Crystal	Symmetry	Case	Method	Remark	Result	measured
Mg3Zn2HgO6	C2, monoclinic	(100) surface, t_film = 14.7 Å	PBE	-	ionization energy 5.94 eV	-
RuCuAl4	I422, tetragonal	(100) surface, t_film = 5.9 Å	vdW-DF-C09	-	density of states within about 0.2 eV of the Fermi level 0.709 states/eV per atom	-
Nb3VC2	P3m1, trigonal	(11-20) surface, t_film = 6.2 Å	PET-OMAD-S (machine-learned potential)	-	surface energy 3.10 J/m2	-
LiCuBr2	P-4m2, tetragonal	2D sheet, 1-layer slab	PBE+D3(BJ)	-	ionization energy 5.47 eV	-
Au (gold)	-	thin (110)-oriented layer, ca. 13 Å thick	PBE	-	density of states within about 0.2 eV of the Fermi level 0.285 states/eV per atom	-
TiMoN2	P-6m2, hexagonal	(11-20) surface, t_film = 5.7 Å	PBE	-	density of states within about 0.2 eV of the Fermi level 0.751 states/eV per atom	-
HfTiC2	P4/mmm, tetragonal	-	rev-vdW-DF2	-	density of states within about 0.2 eV of the Fermi level 0.149 states/eV per atom	-
RhCo	P-6m2	Ni substituting for Co, 1 in 18	PBEsol	-	substitution energy -0.03 eV	-
Cs3Rb3Cl3IBr2	Cmm2, orthorhombic	-	r2SCAN	doubtful	hole mass (harmonic mean over directions) 1.470 m_e	-
Sn3Se2S4	-	Al substituting for Sn (site 1 of 2) in a sheet, 1 in 12	r2SCAN	-	work function 6.82 eV	-
Mg2CdZn2O5	Cm	neutral Mg vacancy (site 2 of 2), 30-atom cell, from the pure elements	PBEsol	-	defect formation energy 8.35 eV	-
Ge4Si3C	P3m1, trigonal	manganese incorporated on the silicon sublattice (MnSi) (site 1 of 3), with 8.33% manganese	PBEsol	-	lattice constant a 3.696 Å; lattice constant c 12.70 Å; mean distance from the doped site to its 4 nearest neighbours 2.358 Å; change in volume per atom -0.762 %	-
InAlO3	R32, rhombohedral	-	PBEsol	-	mean electron mass 0.26 m_e	-
tetragonal hafnium oxide	-	-	r2SCAN	-	lattice constant a 3.561 Å; lattice constant c 5.173 Å; density 10.65 g/cm³; mean distance to the nearest neighbour 2.051 Å; shortest distance between two atoms 2.051 Å	HfO2 (phase not stated): density = 10.108 g/cm³ (X-ray diffraction)
InGaAl2O6	Cm	-	PBE	-	lattice constant a 12.49 Å; lattice constant b 3.095 Å; lattice constant c 5.948 Å; density 4.964 g/cm³; mean distance to the nearest neighbour 1.866 Å; β of the conventional cell 103.2 °	-
Cs2PtC2	P-3m1	(11-20) surface, 5.6 Å film	PBEsol	-	surface energy 0.19 J/m2	-
TaMo3	R-3m, rhombohedral	-	PBEsol	-	density of states within about 0.4 eV of the Fermi level 0.524 states/eV per atom	-
Ta2Nb3N5	P-6m2, hexagonal	neutral interstitial boron atom (B_i), 40-atom supercell	PBE	-	density of states within about 0.4 eV of the Fermi level 0.170 states/eV per atom	-
In2Ga4ScAlO12	P1, triclinic	-	PBE	doubtful: it includes the strain energy of another functional's geometry	energy of formation -2.02 eV/atom	-
Sb2AsS2	C2/m, monoclinic	neutral arsenic vacancy (VAs), 30-atom supercell, referenced to the pure elements	r2SCAN	-	defect formation energy 1.63 eV	-
Ni2Al5	C2/m	(100) surface, 13.3 Å film	PBEsol	-	surface energy 1.23 J/m2	-
TiAl4	C2/m, monoclinic	-	PBE	-	volume 16.3 Å³/atom	-
SiAl2	P-3m1, trigonal	neutral aluminum-on-silicon antisite defect (AlSi), aluminum-rich, 27 atoms/cell	PBE	-	defect formation energy -0.11 eV	-
Na2Mg2SbAs	Pmma, orthorhombic	selenium incorporated on the antimony sublattice (SeSb), 1/4 substitution	PBEsol	-	lattice constant a 6.341 Å; lattice constant b 6.353 Å; lattice constant c 7.343 Å; mean distance from the doped site to its 9 nearest neighbours 3.093 Å; change in volume per atom -0.883 %	-